First-principles data

Q: What does r²SCAN give for a Gd dopant on an Al site in ordered In0.25Al0.75As (P-43m) (atomically ordered alloy)?
A: The Bader charge of the Gd atom in charge state 0 is 1.69 e.